Simulation summary

Mn4 N3 Zn1 [No. 194] by LDA → average DOS within approximately ±0.4 eV of the Fermi level 0.656 states/eV per atom, degree of spin polarisation around E<sub>F</sub> 7.55 %, maximum site-projected spin moment 3.127 μB
Co2 Ga4 Ru1 Y1 [No. 166], point defect Zn<sub>Ga</sub> (13-fold site), 1 in 16 by BEEF-vdW → average DOS within approximately ±0.4 eV of the Fermi level 0.627 states/eV per atom
Ag1 Cu2 [No. 8] by r²SCAN → average DOS within approximately ±0.4 eV of the Fermi level 0.285 states/eV per atom
Au4 Ta1 [No. 12], point defect Au<sub>Ta</sub><sup>×</sup>, 30-atom cell by HSE06 → average DOS within approximately ±0.4 eV of the Fermi level 0.384 states/eV per atom
Al1 Au1 [No. 162], point defect Cd<sub>Al</sub>, 1 in 18 by HSE06 → average DOS within approximately ±0.4 eV of the Fermi level 0.190 states/eV per atom
Ag2 Ba4 Pt1 [No. 2] by HSE12s → average DOS within approximately ±0.4 eV of the Fermi level 0.547 states/eV per atom
C7 Mo1 Nb4 Ta2 [No. 166], point defect Sn<sub>Ta</sub>, 16.7% Sn by PBEsol → average DOS within approximately ±0.4 eV of the Fermi level 0.363 states/eV per atom
Au1 B2 Si1 V4 [No. 38] by PBEsol → average DOS within approximately ±0.4 eV of the Fermi level 0.588 states/eV per atom
Pt1 Rh1 Si1 [No. 216], point defect Au<sub>Pt</sub>, 1 in 8 by PBEsol → average DOS within approximately ±0.4 eV of the Fermi level 0.304 states/eV per atom
Pb8 Sc5 Zr3 [No. 8] by SCAN → average DOS within approximately ±0.4 eV of the Fermi level 0.557 states/eV per atom
Nb10 Si7 [No. 162] by HISS → average DOS within approximately ±0.4 eV of the Fermi level 0.365 states/eV per atom
D024 TiPd3 [P63/mmc] by r2SCAN+SOC → average DOS within approximately ±0.4 eV of the Fermi level 0.449 states/eV per atom
Al1 Mg1 Zn1 [No. 157], point defect Al<sub>Zn</sub><sup>×</sup> (next to 3 Al and 6 Mg), 27-atom cell by optB88-vdW → average DOS within approximately ±0.4 eV of the Fermi level 0.323 states/eV per atom
Ba4 Mg3 [No. 139] by r²SCAN → average DOS within approximately ±0.4 eV of the Fermi level 0.970 states/eV per atom
BaPt2Cd4 [P42/mnm] by HSE06 → average DOS within approximately ±0.4 eV of the Fermi level 0.287 states/eV per atom
BaPtIn3 [P4/nmm] by HSE06 → average DOS within approximately ±0.4 eV of the Fermi level 0.411 states/eV per atom
La6RuNi4Al3Sn [P-6m2], neutral Ru-on-Ni antisite (12-fold site), 30-atom cell by SG4 (remark: doubtful: the average over energy may be far from the value at the Fermi level itself, and can even change the other way) → average DOS within approximately ±0.4 eV of the Fermi level 0.900 states/eV per atom
C3 Mo2 Nb1 W3 [No. 156], point defect V<sub>Mo</sub><sup>×</sup> (site 1 of 2), 36-atom cell by r²SCAN → average DOS within approximately ±0.4 eV of the Fermi level 0.436 states/eV per atom
Au1 Pd2 Sn1 [No. 123], point defect V<sub>Au</sub><sup>×</sup>, 32-atom cell by HSE06 → average DOS within approximately ±0.4 eV of the Fermi level 0.394 states/eV per atom
N1 Sc1 Zn1 Zr2 [No. 123], point defect O<sub>i</sub><sup>×</sup>, 30-atom cell by TM → average DOS within approximately ±0.4 eV of the Fermi level 0.530 states/eV per atom
N1 V8 [No. 136] by SOGGA → average DOS within approximately ±0.4 eV of the Fermi level 1.055 states/eV per atom
Mo1 Ta7 [No. 47], point defect V<sub>Ta</sub><sup>×</sup> (site 4 of 5), 32-atom cell by r²SCAN → average DOS within approximately ±0.4 eV of the Fermi level 1.115 states/eV per atom
Ga2 Ti2 W1 [No. 127] by TM → average DOS within approximately ±0.4 eV of the Fermi level 0.630 states/eV per atom
Ca4 Mg3 [No. 148], point defect Ca<sub>i</sub><sup>×</sup>, 28-atom cell by LDA → average DOS within approximately ±0.4 eV of the Fermi level 0.869 states/eV per atom
La2Sc4Ge3O2 [I4/mmm] by PBEsol (remark: doubtful: it relaxed to a cell whose proportions differ from the given one's by over 8%) → average DOS within approximately ±0.4 eV of the Fermi level 0.578 states/eV per atom
S4 Se2 Ti3 [No. 156], point defect V<sub>S</sub><sup>×</sup> (site 4 of 4), 36-atom cell by r²SCAN → average DOS within approximately ±0.4 eV of the Fermi level 0.440 states/eV per atom
Au1 Cu5 Ga2 [No. 139], point defect Cu<sub>Ga</sub><sup>×</sup>, 32-atom cell by r2SCAN+SOC → average DOS within approximately ±0.4 eV of the Fermi level 0.293 states/eV per atom
N7 Ti2 Zr5 [No. 166], point defect W<sub>Ti</sub>, 25% W by PBEsol → average DOS within approximately ±0.4 eV of the Fermi level 0.363 states/eV per atom
C1 Si4 [No. 141], point defect Ge<sub>Si</sub> (next to 2 C), 1 in 40 by HSE06 → average DOS within approximately ±0.4 eV of the Fermi level 0.046 states/eV per atom
SrPtGa6 [P4/mmm] by WC → average DOS within approximately ±0.4 eV of the Fermi level 0.289 states/eV per atom
Ba3 Cr2 O9 Zr1 [No. 164], point defect V<sub>Ba</sub><sup>×</sup> (site 1 of 2), 30-atom cell by PBEsol → average DOS within approximately ±0.4 eV of the Fermi level 0.380 states/eV per atom, degree of spin polarisation around E<sub>F</sub> 85.29 %, total spin magnetic moment of the cell 6 μB, maximum site-projected spin moment 1.377 μB
Ta2Nb4As3P3 [P1] by BLYP → average DOS within approximately ±0.4 eV of the Fermi level 0.280 states/eV per atom